DFT results

## β-CuCNS (space group P6$_{3}$mc)
PBEsol results
lowest optical phonon at the zone centre (negative if imaginary): 17.77 cm⁻¹
mean electronic relative permittivity: 4.984
long-wavelength refractive index (mean over directions): 2.232
birefringence (extraordinary less ordinary index): 0.590

## ordered Ta$_{0.2}$Nb$_{0.8}$Mo (space group P4/mmm)
PET-OMat-S (machine-learned potential) results
lowest optical phonon at the zone centre (negative if imaginary): 40.24 cm⁻¹

## Gd2CoAl4Si2 (space group I4/mmm)
MACE-MPA-0 (machine-learned potential) results
lowest optical phonon at the zone centre (negative if imaginary): 81.01 cm⁻¹

## TaVSi (space group P-62m)
PET-OMat-S (machine-learned potential) results
lowest optical phonon at the zone centre (negative if imaginary): 94.56 cm⁻¹

## FeNi$_{3}$Ag (space group Cmcm)
PBEsol results
lowest optical phonon at the zone centre (negative if imaginary): 104.9 cm⁻¹

## YSb$_{2}$O$_{4}$Cl (space group P4/mmm)
r²SCAN results
lowest optical phonon at the zone centre (negative if imaginary): 69.42 cm⁻¹

## HfNi$_{4}$Cd (space group F$\bar{4}$3m)
HSE06 results
lowest optical phonon at the zone centre (negative if imaginary): 107.5 cm⁻¹

## C$_{28}$H$_{16}$N$_{2}$ (space group C2/c), at 6 GPa
rVV10 results
lowest optical phonon at the zone centre (negative if imaginary): -29.96 cm⁻¹

## Ba8InN4 (space group R-3m)
PET-OMat-S (machine-learned potential) results
lowest optical phonon at the zone centre (negative if imaginary): 32.11 cm⁻¹

## C$_{17}$H$_{13}$F$_{3}$O$_{5}$S (space group P$\bar{1}$), at 1 GPa
r2SCAN+D3(BJ) results
lowest optical phonon at the zone centre (negative if imaginary): 31.65 cm⁻¹

## AgCd$_{2}$InS$_{4}$ (space group I$\bar{4}$2m)
PBEsol results
lowest optical phonon at the zone centre (negative if imaginary): 42.53 cm⁻¹

## Sr$_{2}$Se$_{3}$ (space group P$\bar{1}$)
r²SCAN results
lowest optical phonon at the zone centre (negative if imaginary): 53.27 cm⁻¹
mean electronic relative permittivity: 6.678
long-wavelength refractive index (mean over directions): 2.584

## GaFeTa$_{2}$O$_{8}$ (space group Cm)
MACE-MPA-0 (machine-learned potential) results
lowest optical phonon at the zone centre (negative if imaginary): 74.76 cm⁻¹

## MnPd$_{2}$Al$_{4}$ (space group R$\bar{3}$m)
SevenNet-0 (machine-learned potential) results
lowest optical phonon at the zone centre (negative if imaginary): 83.61 cm⁻¹

## BaCuGa$_{2}$ (space group Cmcm)
PET-OMAD-S (machine-learned potential) results
lowest optical phonon at the zone centre (negative if imaginary): 55.43 cm⁻¹

## MgSc$_{2}$Co (space group P4/mmm)
PET-OMat-S (machine-learned potential) results
lowest optical phonon at the zone centre (negative if imaginary): 128.5 cm⁻¹